Al(acac) adsorbed on Al-terminated Ni2Al3(10-11), acac: acetylacetonate
functional: RPBE//rev-vdW-DF2
remark: the same calculation in rev-vdW-DF2 missed its lab check
energy of formation from Al(s), CH4(g), H2O(g) and H2(g): 4.69 eV